Simulation summary

PBEsol gives a neutral K-on-Fr antisite in Fr2KRuF6 (Fm-3m) (30-atom cell, from the pure elements) a defect formation energy of 0.17 eV.
rMS-RPBEl predicts that Y4CoAg (C2/c) (remark: doubtful: it includes the strain energy of another functional's geometry) has an E_form of -0.16 eV per atom.
SOGGA11 predicts that the neutral antimony vacancy in Y5Sb3 (P63/mcm) (supercell size: 32 atoms) has a density of electronic states g(E) within roughly 0.4 eV on either side of the Fermi level of 0.892 states/eV per atom.
r2SCAN gives Hg3Zn3S4Se2 (Pmm2) a cell length a of 4.015 angstrom, a b of 4.033 angstrom and a c of 17.51 angstrom.
rev-vdW-DF2 gives As2SO2 (C2) a calculated electronic band gap of 2.33 eV.
r²SCAN+rVV10 predicts that manganese at the silicon position in sinoite (disilicon dinitride oxide) (1/16 substitution) has a substitutional energy of 4.23 eV.
PBEsol gives Sb substituting for Sn in NiAs-type SnCu (P63/mmc) (1 in 16) a density of electronic states g(E) within roughly 0.4 eV on either side of the Fermi level of 0.324 states/eV per atom.
optB88-vdW gives the (110) facet of HfZr4Zn (P4/mmm) (8.9-Å-thick slab) a work function φ of 4.21 eV.
MS-B86bl predicts that a neutral Cl interstitial in WCl4 (C2/m) (40-atom cell) has a total magnetization of the cell of 1 Bohr magnetons and a max. atomic spin moment m_s of 0.307 Bohr magnetons.
LDA+U predicts that the (100) surface of CuTa2O6 (P-1) (14.6 Å film) (remark: not the ground state) has a net magnetization of 0.11 μB/atom.
PBEsol predicts that RuIr2 (Immm) has a mean atomic volume of 13.8 A^3/atom.
PBEsol gives a neutral Ca vacancy (5-fold site) in Ca2MnGe2 (C2/m) (30-atom cell, from the pure elements) a defect formation energy of 2.49 eV.
HSE12 predicts that the (110) facet of MgV2Rh3 (P4/mmm) (8.0-Å-thick slab) has a work function φ of 4.54 eV.
PBEsol gives a neutral C-on-B antisite in LaB2C (R-3m) (48-atom cell, from the pure elements) a defect formation energy of 0.61 eV.
PBEsol gives the (11-20) surface of CsScS2 (P63/mmc) (7.7 Å film) a calculated electronic band gap of 2.08 eV.
PBEsol gives Sc substituting for Ba in cubic perovskite BaMoO3 (Pm-3m) (14.3% Sc) (remark: doubtful: the cell's symmetry or starting geometry may have kept it from a lower structure) a density of electronic states g(E) within roughly 0.4 eV on either side of the Fermi level of 0.473 states/eV per atom.
HSE06 gives Ca3HfPd4 (P4/mmm) (remark: doubtful) a density of electronic states g(E) within roughly 0.4 eV on either side of the Fermi level of 0.411 states/eV per atom.
vdW-DF-cx gives the (010) facet of ordered Mg0.2Cd0.8Se (Cm) (4.3-Å-thick slab) a valence band maximum below the vacuum level of 5.93 eV.
rev-vdW-DF2 gives ordered BaCdPBr0.5Cl0.5 (Pm) a density of 4.668 g cm⁻³, a nearest-neighbor distance averaged over all atoms of 2.860 angstrom, an avg. distance from Cl to its 3 NNs of 3.052 angstrom and an avg. distance from Br to its 3 NNs of 3.213 angstrom.
PBEsol predicts that a neutral Pt vacancy in ScTi2PtN (I4/mcm) (30-atom cell, from the pure elements) has a defect formation energy of 4.20 eV.
N12 gives Ti6Ta2Mo (P-3) a density of electronic states g(E) within roughly 0.2 eV on either side of the Fermi level of 1.162 states/eV per atom.
HSE06 predicts that the (110) facet of LaGa4Al (Cmcm) (4.3-Å-thick slab) has a work function φ of 3.29 eV.
r2SCAN predicts that hafnium at the scandium position in ScRuGa5 (P4/mmm) (1/4 substitution) has a substitutional energy of 0.53 eV.
PBEsol predicts that InGaAl4P2Sb4 (Cm) (remark: doubtful) has a low-frequency dielectric constant of 14.3.